First-principles data

Task: estimate the r²SCAN result for ScRhSb [F-43m] (elements: Sb and Sc).
Answer: ΔE for the lowest-energy Sb↔Sc site swap 1.97 eV